- zinc-blende GaAs (space group F-43m, no. 216), Ni_{Ga} defect, defect charge -1, spin moment 2 μB, concentration 1·10²⁰ cm⁻³, RTA solution at T = 300 K, neglecting scattering by free electrons and holes: PBEsol (partly with r2SCAN force constants) + T-matrix and Boltzmann transport (remark: the same calculation in r2SCAN missed its lab check on dopants that give free carriers; the defect's scattering is probably a little low; leaves out scattering by the defect's spin or reorientation; from a small supercell, whose images affect the defect strongly; sensitive to a small gap between the defect's levels) phonon frequency f_50 at 50% of the accumulated κph 2.1 THz, phonon mean free path at 50% cumulative thermal conductivity 77 nm
- Si(100)-(2×1) slab fully H-capped at the dimers, one H per dimer atom, etch step H(g) → H (on its neighbour Ge), with the surface's Si-Ge parted (the first reaction of H• near the Si-Ge back bond of (*Ge)2(*GeH)SiH; Ge in place of three of the site's Si neighbours), 1.18 nm² surface cell: HSE06-D3(BJ)//r2SCAN+rVV10 (remark: not checked against measurements) reaction energy from the separated reactants to the product -0.83 eV
- amorphous Ga-Zn oxide (Ga:Zn = 5:1), Ga atom (neighbours O at 1.82, 1.86 and 1.93 Å; nearest metal Ga at 3.13 Å; 1.81 Å from the defect) with the most spin in its sphere at an O vacancy (charge +1; the missing O was bonded to 3 Ga; nearest metals Ga at 1.8 Å, Ga at 2.0 Å, Ga at 2.3 Å, Ga at 3.2 Å and Ga at 3.7 Å): r²SCAN (remark: a learned potential made the glass; this form is never the stable one in HSE06) s contribution to the local spin moment in the PAW sphere 0.121 electrons, atomic p spin population (PAW sphere) 0.112 electrons, atomic d spin population ρd within the PAW radius 0.005 electrons
- the bcc Mo(110) / CsCl-type RuAl(110) junction, listed from the bottom up, matched at 11:6 surface cells, strained by up to 0.6%, each crystal's close-packed rows turned from the last one's by 9°: r²SCAN (remark: this method missed its lab check; an idealized interface; it has moments that may be an artifact) Wad (RuAl on Mo) 4.57 J m-2
- pristine TiN(100), N atom (in C2H6N; bonded to 2 C, and to Ti of the surface) of the adsorbed product of the step SiMe2(NMe2)2 → SiMe2(NMe2)* + NMe2*, adsorbate coverage of 0.86 per nm²: r2SCAN ΔSCF on r2SCAN+rVV10 geometries (remark: not checked against measurements; the product may have lower forms) work-function-corrected N 1s BE shift (adsorbate-free surface Φ added) relative to N bonded to 2 C and Si in gas-phase Me2Si(NMe2)2 -3.10 eV, initial-state part of the N 1s shift (relative to N bonded to 2 C and Si in gaseous SiMe2(NMe2)2, after adding the adsorbate-free surface's work function) -0.44 eV, final-state (screening) part of the N 1s shift (relative to N bonded to 2 C and Si in gaseous SiMe2(NMe2)2, after adding the adsorbate-free surface's work function) -2.66 eV
- wurtzite GaN with Ca on 4.17% of the cation sites and Si on 4.17% of the cation sites, stress-free, one quasi-random Ga44Ca2Si2N48 cell, uniform polarization reversal through the layered hexagonal structure: PBEsol (remark: not checked against measurements) ferroelectric switching barrier 443.9 meV per formula unit, relative energy of the reversed state (initial state = 0, dopants not redistributed) 1.8 meV per formula unit, Psp (half the switching charge along c) 132.7 μC/cm2
- S/Ru(0001) with 11.9 S atoms nm⁻² adsorbed on the originally clean surface, reaction S(g) → S(surface), 0.76 nm² surface cell: rev-vdW-DF2//r2SCAN+rVV10 (remark: r2SCAN+rVV10 missed its lab check; a rebuilt layer, which a real surface needn't reach) mean ΔE_rxn from zero up to this coverage -4.78 eV
- gas-phase ion-pair formation e⁻ + pyrrolidine → C4H8N⁺ (SMILES [CH]1CCCN1) + H⁻ + e⁻: ωB97M-V//ωB97X-D3(BJ) (remark: not checked against measurements) thermodynamic energy threshold E_thr at 0 K 8.26 eV